Y2IrNi in Amm2, (010) surface, 3.9 Å film; r2SCAN; calculated band gap: 0.00 eV
Ba2AuO2Br in R-3m, (11-20) surface, 8.6 Å film; PBEsol; calculated band gap: 2.13 eV
CaO8SrW2 in P2; DD-r2SCANH; calculated band gap: 5.68 eV
InRh5Sc4 in P4/mmm; HSE06; calculated band gap: 0.00 eV
H6HfK2 in P-62m; DD-PBE0; calculated band gap: 5.74 eV
AlAsGaSb in Pmm2, (0 1 0) surface plane, 6.3 Å thick; r2SCAN; calculated band gap: 0.19 eV
CuAl8, (100) film, about 8 Å thick ({110} on the underlying cubic axes), with Co for the outermost Al; PBEsol+DMFT; calculated band gap: 0.00 eV
Mg2P2Pt5 in P4/mmm; HSE03; calculated band gap: 0.00 eV
MoNb8 in I4/mmm; HSE06; calculated band gap: 0.00 eV
Ga4MgSr in P-6m2, (11-20) surface plane, 11.0 Å thick; HSE06; calculated band gap: 0.00 eV
Au3GeSc4 in R-3m; TASK; calculated band gap: 0.00 eV
Al2AsGa4Sb5 in C2, (1 0 0) surface plane, 6.4 Å thick; HSE12s; calculated band gap: 0.57 eV
Ni2Si2Sr in I4/mmm, (1 0 1) surface plane, 11.2 Å thick; HSE06; calculated band gap: 0.00 eV
BiGaO3 in R-3, (11-20) surface, 5.2 Å film; HSE06; calculated band gap: 4.66 eV
AlAuTa2 in P4/mmm, (1 1 0) surface plane, 8.1 Å thick; r2SCAN+rVV10; calculated band gap: 0.00 eV
Pt2Si3Ta, slab cut parallel to the (010) plane, roughly 9 angstroms thick, using the ordered phase's crystallographic axes, outermost tantalum atoms replaced by vanadium; PBEsol; calculated band gap: 0.00 eV